Calculated properties

Q: What does HSE06 give for amorphous Ga9Ge18Si13Se60 (remark: a learned potential made the glass)?
A: The calculated bandgap energy with band tails omitted is 2.470 eV.

Task: estimate the HSE06 result for amorphous Ga7As50S43 (remark: a learned potential made the glass).
Answer: calculated bandgap energy with band tails omitted 2.065 eV